Calculated properties

Q: What does HSE12s+SOC give for the (001) surface of ScPtAl [Pnma] (3.8 Å film)?
A: The calculated band gap is 0.00 eV.

Task: estimate the HSE06 result for a neutral Pb vacancy (next to 2 Se and 4 Te) in monoclinic Pb3Sn3SeTe5 [P2/m] (24-atom cell).
Answer: calculated widest DOS gap near the Fermi level EF 0.402 eV and calculated electronic gap between occupied and empty levels 0.000 eV

Task: estimate the LAK result for tetragonal LaAg2Sn2 [P4/nmm].
Answer: near-Fermi-level density of states (DOS, window half-width ≈ 0.4 eV) 0.372 states/eV per atom

Task: estimate the WC result for trigonal NiCu2 (0001) [P-3m1] (18.4 Å film) (remark: doubtful: it includes the strain energy of another functional's geometry).
Answer: surface energy γ 1.71 J/m^2